Simulation summary

1. Ba2Ca2AgAu3Bi4 [Cm]: r²SCAN (remark: doubtful: it includes the strain energy of another functional's geometry) BaCaAu2Bi2–BaCaAg2Bi2 mixing energy (P-3m1 endmembers as reference) 3.617 meV per atom